DFT results

Formula	Symmetry	Case	Method	Remark	Result
orthorhombic PtGe2	Pnnm, #58	r2SCAN structure, axes c < a < b	r²SCAN+SOC	-	specific Sharvin conductance, (111) plane 0.390 ×10¹⁵ S/m²
orthorhombic MoPt2	Immm, #71	-	TASK	not checked against measurements; the lattice has imaginary phonons at 295 K in one or more functionals	specific Sharvin conductance, (111) plane 1.07 ×10¹⁵ S/m²; mean ballistic G/A, averaged over all planes 0.896 ×10¹⁵ S/m²
cubic LiRuGa2	Fm-3m, #225	-	r²SCAN+SOC	not checked against measurements	specific Sharvin conductance, (001) plane 0.850 ×10¹⁵ S/m²; specific Sharvin conductance, (110) plane 0.848 ×10¹⁵ S/m²; specific Sharvin conductance, (111) plane 0.842 ×10¹⁵ S/m²; mean ballistic G/A, averaged over all planes 0.849 ×10¹⁵ S/m²
Ni2SnP	Pnma	r2SCAN structure, axes b < c < a	LAK	-	specific Sharvin conductance, (111) plane 0.565 ×10¹⁵ S/m²
tetragonal SrAuSi3	I4mm, #107	r2SCAN structure	r2SCAN meta-GGA	-	specific Sharvin conductance, (001) plane 0.177 ×10¹⁵ S/m²; specific Sharvin conductance, (100) plane 0.482 ×10¹⁵ S/m²; specific Sharvin conductance, (110) plane 0.497 ×10¹⁵ S/m²; specific Sharvin conductance, (101) plane 0.450 ×10¹⁵ S/m²; specific Sharvin conductance, (111) plane 0.479 ×10¹⁵ S/m²
orthorhombic YPd2Ga	Pnma, #62	r2SCAN structure, axes c < b < a	r2SCAN meta-GGA	-	specific Sharvin conductance, (111) plane 0.446 ×10¹⁵ S/m²
Cu3Au-type Ni3Sn	-	r2SCAN structure	HSE06 hybrid DFT	-	specific Sharvin conductance, (001) plane 0.267 ×10¹⁵ S/m²; specific Sharvin conductance, (110) plane 0.265 ×10¹⁵ S/m²; specific Sharvin conductance, (111) plane 0.256 ×10¹⁵ S/m²
orthorhombic Ru2Si	Pnma, #62	r2SCAN structure, axes b < a < c	DFT (PBEsol)	-	specific Sharvin conductance, (111) plane 0.635 ×10¹⁵ S/m²
orthorhombic ScAlGe	Cmcm, #63	r2SCAN structure, axes a < c < b	LAK	-	specific Sharvin conductance, (111) plane 0.420 ×10¹⁵ S/m²
orthorhombic Hf5Rh2In4	Pbam, #55	r2SCAN structure, axes c < a < b	LAK	-	specific Sharvin conductance, (111) plane 0.331 ×10¹⁵ S/m²
B2 ScCu	Pm-3m, #221	-	DFT (PBEsol)	not checked against measurements	specific Sharvin conductance, (001) plane 0.713 ×10¹⁵ S/m²; specific Sharvin conductance, (110) plane 0.789 ×10¹⁵ S/m²; specific Sharvin conductance, (111) plane 0.812 ×10¹⁵ S/m²; mean ballistic G/A, averaged over all planes 0.788 ×10¹⁵ S/m²
orthorhombic Sr2Pd3P3	Immm, #71	r2SCAN structure, axes a < b < c	r²SCAN+SOC	-	specific Sharvin conductance, (001) plane 0.140 ×10¹⁵ S/m²; specific Sharvin conductance, (100) plane 0.298 ×10¹⁵ S/m²; specific Sharvin conductance, (010) plane 0.283 ×10¹⁵ S/m²; specific Sharvin conductance, (110) plane 0.321 ×10¹⁵ S/m²; specific Sharvin conductance, (101) plane 0.297 ×10¹⁵ S/m²; specific Sharvin conductance, (011) plane 0.282 ×10¹⁵ S/m²